Computed values

At the HSE06-D3(BJ)//r2SCAN+rVV10 level, the reaction MoCl5 → MoCl4* + Cl* at a full inhibitor layer of butylphosphonic acid (bound by BuPO3H2 + OH* → PC4H10O3* + H2O; 5.4 per nm²), less one molecule per cell, on amorphous Al<sub>2</sub>O<sub>3</sub> film surface with an areal OH density of 7.2/nm² (surface cell area 1.11 nm²) (remark: not checked against measurements; a surface atom is drawn up, over an unknown barrier; one patch of a glass that a learned potential made; the reference layer relaxed to a lower form; the slab has a lower form) shows a final-state energy with products adsorbed, relative to reactants at infinite separation of -1.22 eV. At the r2SCAN ΔSCF on r2SCAN+rVV10 geometries level, an N atom (in C11H24N3Zr; bonded to 2 C and Zr; N-C 1.44 Å, N-Zr 2.08 Å) of reacted ZrCp(NMe2)3 (turned into C11H24N3Zr (with H from the slab, on O)) on am-SiO<sub>2</sub> with a surface OH concentration of 4.1 per nm² (coverage = 0.69/nm2) (remark: its lab check passed, but had no case like this; one small patch, and a learned potential made the glass; the surface is metastable, as it has a lower form; other products may be lower) shows a binding energy E<sub>b</sub> of the nitrogen 1s level with respect to the vacuum level of the surface without adsorbates (calibrated to one measured line) of 402.33 eV.